formula & space group & system & observed & theory & remark & result \\
\hline
rhombohedral NaYbTe₂ & R3̄m, #166 & - & - & GGA-PBE & 4f levels left out & hole mass (harmonic mean over directions) 0.307 m_e \\
ordered Bi₂Te₁.₅Se₁.₅ & - & freestanding sheet, biaxial in-plane strain ε = +2.25% & - & RPBE & - & hole mass (harmonic mean over directions) 1.359 m_e \\
brookite TiO2 & Pbca & +1% biaxial strain in the (001) plane, other dimensions held & unstrained TiO2 (anatase, I41/amd): hole mass 0.8 m_e (298 K) & GGA-PBE & - & hole mass (harmonic mean over directions) 1.518 m_e \\
rhombohedral Be₂Zn₃S₃Se₂ & R3m, #160 & - & - & r²SCAN & - & hole mass (harmonic mean over directions) 0.495 m_e \\
orthorhombic SnSi₂O₆ & C222, #21 & - & - & r²SCAN+rVV10 & - & hole mass (harmonic mean over directions) 1.893 m_e \\
tetragonal ordered Hf₀.₅Ti₀.₅O₂ & I4̄m2, #119 & +1.5% equibiaxial strain in (110) & - & SCAN & doubtful & hole mass (harmonic mean over directions) 2.721 m_e \\
Bi2WO6 & Aea2 & -1.6% uniaxial strain along [001] & - & GGA-PBEsol & - & hole mass (harmonic mean over directions) 6.151 m_e; energy relative to the unstrained cell 1.785 meV/atom; uniaxial stress, positive in tension -2.434 GPa \\
rhombohedral Sc₄Al₃N₇ & R3̄m, #166 & +2% equibiaxial strain in (0001) & - & GGA-PBEsol & - & hole mass (harmonic mean over directions) 0.436 m_e; energy relative to the unstrained cell 12.84 meV/atom; mean in-plane stress, positive in tension 10.21 GPa \\
monoclinic ordered Sn₀.₅Ge₀.₂₅Si₀.₂₅O₂ & Pm, #6 & (001) plane strained biaxially by +1.5%, remaining dimensions unchanged & - & DFT-LDA & - & hole mass (harmonic mean over directions) 1.528 m_e \\
orthorhombic Sb₂Te₃ & Pnma, #62 & - & Sb2Te3 (trigonal, R-3m): hole mass 0.34 m_e (density-of-states) & r²SCAN+D3(BJ) & - & hole mass (harmonic mean over directions) 1.511 m_e \\
orthorhombic ordered Sn₀.₇₅Ge₀.₂₅O₂ & Cmmm, #65 & -1% strain applied along the [001] axis & - & GGA-PBE & - & hole mass (harmonic mean over directions) 1.520 m_e; energy relative to the unstrained cell 1.215 meV/atom; uniaxial stress, positive in tension -3.284 GPa \\
2H-WSSe & P63mc & +2% biaxial strain in the (0001) plane & - & PBE+D3(BJ) & - & hole mass (harmonic mean over directions) 0.640 m_e; energy relative to the unstrained cell 11.85 meV/atom; mean in-plane stress, positive in tension 4.949 GPa \\
rhombohedral ordered HfS₁.₇₅Se₀.₂₅ & R3m, #160 & - & - & optB88-vdW & - & hole mass (harmonic mean over directions) 0.478 m_e \\
InGaAlN3 & Cm & - & - & GGA-PBE & doubtful & hole mass (harmonic mean over directions) 0.417 m_e \\
monoclinic ordered Mg₀.₆Zn₀.₄O & C2/m, #12 & - & - & GGA-PBE & doubtful & hole mass (harmonic mean over directions) 0.972 m_e \\
cubic Na₂AuScF₆ & Fm3̄m, #225 & - & - & PBE+rVV10L & doubtful & hole mass (harmonic mean over directions) 2.067 m_e \\